We ran r2SCAN+rVV10//rev-vdW-DF2 on the reaction Hf(NH2)I2* → HfI2* + NH2* on Hf/N-terminated HfN(100) (remark: the same calculation in rev-vdW-DF2 missed its lab check) and found that its barrier height from the adsorbed reactant to the transition state is 1.20 eV.